Simulation summary

Zr4V3Fe3W2 in R-3m was studied in DFT (PBEsol), where its ΔHf equals -0.14 eV/atom.

Ga(Sn) (site 2 of 2) in TaBiSn2O6 in R3 (1 out of 8) was studied in DFT (PBEsol), where its theoretical ε(lowest unoccupied) − ε(highest occupied) equals 0.244 eV.

The (110) face of GaCu2Ti3 in P4/mmm (thickness t = 7.9 Å) was studied in DFT (r2SCAN), where its surface energy per unit area equals 1.82 J m-2.

Within DFT (r2SCAN), In2GaN3 in P-3m1 is found to have a volume of 11.6 A^3/atom.